Calculated properties

ordered Rb0.5Li0.5O (#62) was studied in derived from HSE06, and from the study of self-trapping (r2SCAN, with the carrier's self-interaction removed), where its computed band gap minus the self-trapped hole level depth equals 2.00 eV.

Within derived from HSE06, and from the study of self-trapping (r2SCAN+rVV10, with the carrier's self-interaction removed), β-zinc dichloride (#14) is found to have a computed band gap minus the self-trapped hole level depth of 3.32 eV.

Within derived from HSE06, and from the study of self-trapping (r2SCAN+rVV10, with the carrier's self-interaction removed), Na2GeS3 (#14) is found to have a computed band gap minus the self-trapped hole level depth of 2.89 eV.

Rb17BaMg9OF35 (#107) was studied in derived from HSE06, and from the study of self-trapping (r2SCAN+rVV10, with the carrier's self-interaction removed), where its computed band gap minus the self-trapped hole level depth equals 2.65 eV.

Within derived from HSE06, and from the study of self-trapping (r2SCAN+rVV10, with the carrier's self-interaction removed), Cu(N2)(AsF6) (#14) is found to have a computed band gap minus the self-trapped hole level depth of 1.55 eV.

Within derived from HSE06, and from the study of self-trapping (r2SCAN+rVV10, with the carrier's self-interaction removed), cadmium chloride hydroxide (Cd(OH)Cl) (#186) is found to have a computed band gap minus the self-trapped hole level depth of 1.96 eV.

Within derived from HSE06, and from the study of self-trapping (r2SCAN+rVV10, with the carrier's self-interaction removed), Li2Mg22N7F25 (P4/mmm) is found to have a computed band gap minus the self-trapped hole level depth of 1.68 eV.

Ca7AgGe7(PF6)F42 (#146) was studied in derived from HSE06, and from the study of self-trapping (r2SCAN, with the carrier's self-interaction removed), where its computed band gap minus the self-trapped hole level depth equals 2.51 eV.